DFT results

Task: estimate the B3LYP-D4/C-PCM with 12 explicit outer waters result for aqueous [Zn(HO2)2(H2O)3] (trigonal bipyramidal, singlet, ligand bound by 2 O, protonated at O ×2; ligand, in any protonation state: peroxide).
Answer: average Zn–O(ligand) bond length 2.021 Å, average Zn–OH₂ bond length 2.126 Å, number of H-bonds donated by the solute to the outer waters 7 and number of H-bonds accepted from outer-shell waters 7